{"formula": "aluminum and titanium co-doped monoclinic Hf0.5Zr0.5O2 (P21/c) on 6.25% and 3.12% of cation sites respectively, with 1.56% of O sites vacant for charge compensation", "case": "stress-free, Zr15Hf14Al2TiO63 SQS supercell, one configuration", "xc": "r2SCAN+rVV10", "ECN(Ti)": 5.0, "mean bond length at Ti sites [Å]": 1.950, "ECN(O)": 3.3, "mean bond length at O sites [Å]": 2.103}
{"formula": "Zn/Ti co-doped zinc-blende Al0.67Sc0.33N (8.33% Zn and 8.33% Ti, as fractions of cation sites)", "case": "stress-free, Al24Sc16Ti4Zn4N48 SQS supercell, one configuration", "xc": "r2SCAN+rVV10", "ECN(Ti)": 3.9, "mean bond length at Ti sites [Å]": 1.923, "ECN(N)": 3.8, "mean bond length at N sites [Å]": 1.961}